r2SCAN run on tetragonal CdPb3Cu2O6 (cadmium lead copper oxide) [P4mm, #99], fixed CdSn3Cu2O6 cell (remark: doubtful) finished: largest spin moment on one atom = 0.249 μB